{"compound": "ScAg2Zn10", "space_group": "Fmmm", "method": "r²SCAN", "reflectivity for light of wavelength 450 nm [%]": 62, "reflectivity for light of wavelength 550 nm [%]": 57, "reflectivity for light of wavelength 633 nm [%]": 60, "reflectivity for light of wavelength 650 nm [%]": 61}
{"compound": "LaRh6Ge3Si", "space_group": "P-6m2", "method": "r²SCAN", "reflectivity for light of wavelength 450 nm [%]": 51, "reflectivity for light of wavelength 550 nm [%]": 51, "reflectivity for light of wavelength 633 nm [%]": 56, "reflectivity for light of wavelength 650 nm [%]": 57}
{"compound": "orthorhombic Ca3Pt2As3", "space_group": "#63", "method": "r²SCAN", "reflectivity for light of wavelength 450 nm [%]": 41, "reflectivity for light of wavelength 550 nm [%]": 42, "reflectivity for light of wavelength 633 nm [%]": 42, "reflectivity for light of wavelength 650 nm [%]": 42}
{"compound": "tetragonal SrMgBi2", "space_group": "#129", "method": "r2SCAN+rVV10", "reflectivity for light of wavelength 450 nm [%]": 45, "reflectivity for light of wavelength 550 nm [%]": 32, "reflectivity for light of wavelength 633 nm [%]": 26, "reflectivity for light of wavelength 650 nm [%]": 25}